Within GGA-PBEsol, Pt₃S₂Se₂Te₂ (No. 8) is found to have a Debye temperature from elastic constants of 238.1 K. Within GGA-PBEsol, ordered Mg₂In₂.₅Ga₀.₅ (No. 2) is found to have a Debye temperature from elastic constants of 187.8 K. LiAgSc₂Se₄ (No. 82) was studied in GGA-PBEsol, where its Debye temperature from elastic constants equals 152.4 K. MgNi₆As₃P (No. 187) was studied in MACE-MPA-0 (machine-learned potential), where its Debye temperature from elastic constants equals 300.9 K. Nb₁₀CuRh (No. 12) was studied in MACE-MPA-0 (machine-learned potential), where its Debye temperature from elastic constants equals 300.4 K. Within GGA-PBEsol, Mn2Fe3Al3 (Immm) is found to have a Debye temperature from elastic constants of 672.6 K. Within PET-OMat-S (machine-learned potential), Sc₃Mn₂IrSn₃ (No. 38) is found to have a Debye temperature from elastic constants of 294.6 K. Cd₈La₂LiZn (No. 25) was studied in PET-OMAD-S (machine-learned potential), where its Debye temperature from elastic constants equals 190.8 K. SrPbGe (No. 62) was studied in MACE-MPA-0 (machine-learned potential), where its Debye temperature from elastic constants equals 133.0 K. Within GGA-PBEsol, Ba₂SrCaTe₄ (No. 10) is found to have a Debye temperature from elastic constants of 196.5 K. W₂CoNi₂Si₄ (No. 44) was studied in GGA-PBEsol, where its Debye temperature from elastic constants equals 404.1 K. Within MACE-MPA-0 (machine-learned potential), PtCoCu2 (I-4m2) is found to have a Debye temperature from elastic constants of 314.8 K. TaRuGe (P-6m2) was studied in GGA-PBEsol, where its Debye temperature from elastic constants equals 364.1 K. CoPTe (No. 61) was studied in SevenNet-0 (machine-learned potential), where its Debye temperature from elastic constants equals 275.4 K. Ti₂CSn (No. 12) was studied in HSE, where its Debye temperature from elastic constants equals 445.6 K. Ca₃MgTi₄O₁₂ (No. 6) was studied in rigid-ion Morse (force field), where its Debye temperature from elastic constants equals 747.4 K. Zr2ZnO (Cmcm) was studied in GGA-PBEsol, where its Debye temperature from elastic constants equals 429.1 K. Zn5SSe2Te2 (I-4m2) was studied in GGA-PBEsol, where its Debye temperature from elastic constants equals 260.0 K. Co₂PdPt (No. 2) was studied in PET-OMat-S (machine-learned potential), where its Debye temperature from elastic constants equals 319.7 K. ordered Sn₀.₅Ge₀.₂₅Si₀.₂₅ (No. 164) was studied in GGA-PBEsol, where its Debye temperature from elastic constants equals 228.9 K. Sr2Cu2BiSb (C2/m) was studied in r²SCAN, where its Debye temperature from elastic constants equals 253.4 K. Within GGA-PBEsol, K₂CdCl₄ (No. 12) is found to have a Debye temperature from elastic constants of 195.1 K. LaYFe₂CGe₂ (No. 8) was studied in GGA-PBEsol, where its Debye temperature from elastic constants equals 388.4 K. Within r²SCAN, Mg₃NiO₄ (No. 65) is found to have a Debye temperature from elastic constants of 845.2 K. Within r²SCAN, Ta₂RuCo₅ (No. 65) is found to have a Debye temperature from elastic constants of 482.5 K. Within GGA-PBEsol, LaHfNbN3 (P21/m) is found to have a Debye temperature from elastic constants of 505.7 K. Within EAM (force field), Co₂Pd₂Ni₅ (No. 12) is found to have a Debye temperature from elastic constants of 363.1 K. Within GGA-PBEsol, Hf₂NiGe₂ (No. 12) is found to have a Debye temperature from elastic constants of 351.4 K. ordered In₄.₅Ga₀.₅Pb (No. 47) was studied in PET-OMAD-S (machine-learned potential) (remark: doubtful: it relaxed to a cell whose proportions differ from the given one's by over 8%), where its Debye temperature from elastic constants equals 91.60 K. Within HSE, Mg₂ZnV₂O₈ (No. 12) is found to have a Debye temperature from elastic constants of 592.9 K. Within EAM (force field), Fe6Co6NiPt (Amm2) is found to have a Debye temperature from elastic constants of 314.5 K. Within rev-vdW-DF2, ordered GeTe₀.₇₅Se₀.₂₅ (No. 221) is found to have a Debye temperature from elastic constants of 295.5 K.